Simulation summary

When HfCu2 (11-20) (#191) (10.6-Å-thick slab) is calculated with r2SCAN+rVV10, the E_surf is 2.45 J/m^2.

We ran PBEsol on the (110) surface of Y8Al (I4/mmm) (7.4 Å film) and found that its E_surf is 1.08 J/m^2.